compound; system; method; remark; result
a-SiO2 slab with 4.1 surface OH per nm²; "reaction [C2H3O2]* + MoO2Br2 → Br* + [C2H3O2]MoO2Br at a full inhibitor layer of acetic acid (bound by AcOH + OH* → C2H3O2* + H2O; 3.4 per nm²), less one molecule per cell,, A = 1.45 nm² per cell"; ωB97M-V//r2SCAN+rVV10; "not checked against measurements; one patch of a glass that a learned potential made; the slab has a lower form"; "transition-state energy (relative to the separated reactants) 1.02 eV; activation barrier (from the adsorbed state) 1.91 eV; reaction energy (from the separated reactants to the adsorbed products) -0.28 eV; reaction energy (from the separated reactants to the separated products) 0.47 eV"
amorphous Si3N4 surface with 4.3 NH2 nm⁻² and 4.3 NH nm⁻²; "reaction N-H* + MoO2Cl2 → N-MoO2Cl* + HCl at a full inhibitor layer of benzotriazole (bound by benzotriazole + NH2* → C6H4N3* + NH3; 3.4 per nm²), A = 1.16 nm² per cell"; optB88-vdW//r2SCAN+rVV10; "not checked against measurements; a higher saddle may lie on the way; an unconfirmed saddle; its edge-sharing tetrahedra may be unusually reactive; one patch of a glass that a learned potential made; the slab has a lower form"; "transition-state energy (relative to the separated reactants) 0.88 eV; activation barrier (from the adsorbed state) 1.75 eV"